clean (0001) surface of ruthenium, removal of one surface atom as Ru(g), 0.76 nm² slab cell by r2SCAN+rVV10 (remark: not checked against measurements; an upper bound) => E_rem, lowest value among the sites found, any ligands sourced from the surface 8.33 eV
clean (-111) surface of monoclinic HfO2, one impact of a neutral 15 eV Ar atom, incident along the normal, aimed at a point 0.1 Å from the highest atom, which is O, on a line that passes 0.10 Å from O at the top and 1.82 Å from Hf 0.9 Å below the top, slab at 0 K by r2SCAN molecular dynamics (remark: not checked against measurements; one trajectory, not a mean) => outgoing kinetic energy of the scattered argon projectile 1.26 eV, retained energy fraction of reflected Ar 8.4 %, Ar reflection angle (from the surface normal) 18 degrees, angle between the incoming and outgoing velocity vectors of the reflected argon 162 degrees
Nb4V2Si5 (Ibam), r2SCAN structure, axes c < a < b by r2SCAN => mean Fermi velocity vF 2.89 ×10⁵ m/s
MoOCl4 on Mo(110) with 10.7 preadsorbed Si atoms per nm², slab cell with a surface area of 1.12 nm² by rev-vdW-DF2 (remark: the surface itself rearranges; an adsorbed state may be short-lived; it may split as it lands; a ligand has nearly left the adsorbed molecule) => d(Mo_ads–Si_surf), shortest 2.72 angstrom, d(Cl_ads–Si_surf), shortest 2.13 angstrom, d(O_ads–Si_surf), shortest 1.64 angstrom, longest Mo-Cl bond length in the adsorbate 2.85 angstrom, d(Mo–O) in the adsorbate 1.91 angstrom